With r2SCAN+rVV10 with HSE06 band edges, we obtain for the Ni$_{\mathrm{i}}$ defect in cadmoselite (CdSe) (remark: a lower state may be missing; spin-orbit coupling matters here, and is left out; less sure for a partly filled d or f shell) a charge-state transition level (+1/0) referenced to the VBM of 1.53 eV and a charge-state transition level (+1/0) under the CBM of 0.05 eV.

With DD-r2SCAN, we obtain for the Cr$_{\mathrm{Si}}$ defect in quartz (SiO$_2$) in P3$_2$21 (spin-polarized, total moment 3 μB at charge state -1 and 4 μB at charge state -2, not the lowest-energy structure but a metastable one at charge state -2) a charge-state transition level (-1/-2) referenced to the VBM of 8.88 eV and a charge-state transition level (-1/-2) under the CBM of 1.70 eV.

Calculations on the P$_{\mathrm{Sc}}$ defect in ScAl$_7$N$_8$ in Cm (ordered phase of the alloy) with HSE06 (remark: the host's gap may be too narrow) yield a charge-state transition level (+2/0) referenced to the VBM of 4.26 eV and a charge-state transition level (+2/0) under the CBM of 1.12 eV.

Calculations on Bi adatom on free-standing monolayer GaSe with dielectric-dependent range-separated hybrid r2SCAN (remark: the defect holds the carrier little better than the perfect sheet does; such values missed their lab check) yield a charge-state transition level (+2/+1) referenced to the VBM of -0.22 eV, a charge-state transition level (+2/+1) under the CBM of 3.96 eV and an absolute (+2/+1) transition level (vacuum level = 0) of -7.01 eV.

With r2SCAN, we obtain for the Ir$_{\mathrm{Si}}$ defect in beta-Si$_3$N$_4$ in P6$_3$/m (spin-polarized, total moment 1 μB at charge state 0 and 2 μB at charge state -1) (remark: the spin is unsure; this method missed its lab check) a charge-state transition level (0/-1) referenced to the VBM of 2.26 eV and a charge-state transition level (0/-1) under the CBM of 2.73 eV.

Calculations on an additional La atom in phosphosilicate glass (PSG) containing one P atom for every eight Si atoms (ensemble mean over amorphous models, lowest-energy site in each) with r2SCAN+rVV10 on r2SCAN geometries (remark: not checked against measurements; the glass is a bond-switching model) yield a charge-state transition level (+3/+1) referenced to the VBM of 2.01 eV and a charge-state transition level (+1/0) referenced to the VBM of 4.04 eV.

With r2SCAN+rVV10 on r2SCAN geometries, we obtain for a single Al impurity atom in amorphous BN with sp² bonding (ensemble mean over amorphous models, lowest-energy site in each) (remark: not checked against measurements; the glass is a bond-switching model; a charge between them is left out, as it didn't stay on the guest; inside a band) a charge-state transition level (+3/+1) referenced to the VBM of -0.75 eV.

Calculations on Fe on Al's site in alpha-Al2O3 in R-3c (net spin 5 μB at charge 0 and 4 μB at charge -1) with HISS (remark: this method missed its lab check) yield a charge-state transition level (0/-1) referenced to the VBM of 4.52 eV and a charge-state transition level (0/-1) under the CBM of 4.92 eV.

Calculations on interstitial W in zinc-blende GaP in F-43m with r2SCAN with HSE06 band edges (remark: a lower state may be missing; spin-orbit coupling matters here, and is left out; less sure for a partly filled d or f shell) yield a charge-state transition level (+2/+1) referenced to the VBM of 0.52 eV, a charge-state transition level (+2/+1) under the CBM of 1.74 eV, a charge-state transition level (+1/0) referenced to the VBM of 1.04 eV and a charge-state transition level (+1/0) under the CBM of 1.22 eV.

Calculations on V$_{\mathrm{C}}$–V$_{\mathrm{Si}}$ in zinc-blende SiC (charge-state-specific ground-state geometry) with DD-r2SCAN (remark: not checked against measurements) yield a charge-state transition level (0/-1) referenced to the VBM of 2.28 eV, a pressure coefficient of the (0/-1) transition level relative to the valence band maximum of 2 meV/GPa and a ∂(E$_{CBM}$ − ε(0/-1))/∂P of -4 meV/GPa.

Calculations on substitutional V on the W site next to a vacancy of Se in a freestanding 2H-WSe$_2$ monolayer with dielectric-dependent range-separated hybrid r2SCAN (remark: such values missed their lab check) yield a charge-state transition level (+1/0) referenced to the VBM of 0.14 eV, a charge-state transition level (+1/0) under the CBM of 2.44 eV, an absolute (+1/0) transition level (vacuum level = 0) of -5.63 eV, a charge-state transition level (0/-1) referenced to the VBM of 0.88 eV, a charge-state transition level (0/-1) under the CBM of 1.70 eV and an absolute (0/-1) transition level (vacuum level = 0) of -4.89 eV.

Calculations on Cu_Pd in free-standing monolayer penta-PdSe$_2$ with r2SCAN+rVV10 with spin–orbit coupling (remark: such values missed their lab check) yield a charge-state transition level (+1/0) referenced to the VBM of 0.12 eV, a charge-state transition level (+1/0) under the CBM of 1.49 eV, an absolute (+1/0) transition level (vacuum level = 0) of -5.49 eV, a charge-state transition level (0/-1) referenced to the VBM of 1.67 eV, a charge-state transition level (0/-1) under the CBM of -0.07 eV and an absolute (0/-1) transition level (vacuum level = 0) of -3.93 eV.

Calculations on the Ti$_{\mathrm{i}}$ defect in zinc-blende CdS with G0W0@r2SCAN + r2SCAN relaxation energies (remark: a lower state may be missing; less sure for a partly filled d or f shell; an unsure finite-size correction; not converged with the cell's size; not checked against measurements) yield a charge-state transition level (+4/+3) referenced to the VBM of 0.78 eV.

With HSE06, we obtain for the Sn$_{\mathrm{Ge}}$ defect in quartz-type GeO$_2$ (remark: the host's gap may be too narrow) a charge-state transition level (+1/0) referenced to the VBM of 0.30 eV and a charge-state transition level (+1/0) under the CBM of 5.55 eV.

Calculations on the Ru$_{\mathrm{i}}$ defect in rutile TiO$_2$ with HSE06 (remark: a lower state may be missing; less sure for a partly filled d or f shell; a charge may not be stable; the host's gap is unsure; this method missed its lab check) yield a charge-state transition level (+4/+3) referenced to the VBM of 1.86 eV, a charge-state transition level (+4/+3) under the CBM of 1.54 eV, a charge-state transition level (+3/+2) referenced to the VBM of 2.00 eV and a charge-state transition level (+3/+2) under the CBM of 1.40 eV.

With HSE06, we obtain for the Ti$_{\mathrm{i}}$ defect in m-HfO$_2$ (remark: a lower state may be missing; less sure for a partly filled d or f shell; a charge may not be stable; the host's gap may be too narrow; this method missed its lab check) a charge-state transition level (+1/0) referenced to the VBM of 4.95 eV, a charge-state transition level (+1/0) under the CBM of 0.73 eV, a charge-state transition level (0/-1) referenced to the VBM of 5.12 eV, a charge-state transition level (0/-1) under the CBM of 0.56 eV, a charge-state transition level (-1/-2) referenced to the VBM of 5.50 eV and a charge-state transition level (-1/-2) under the CBM of 0.18 eV.